Calculated properties

According to r2SCAN+rVV10, the (0001) surface plane of trigonal GaSrGe2 [P-3m1, trigonal] has a work function of 4.79 eV.
According to r²SCAN, the (212) surface of NbAuAl2 [P4/mmm] has a work function of 4.39 eV.
At the r²SCAN level, the (001) surface of YRu2Ge2 [I4/mmm] shows a work function of 2.61 eV.
At the r²SCAN level, the (100) surface plane of tetragonal Sn2MgY [I-42m, tetragonal] shows a work function of 4.17 eV.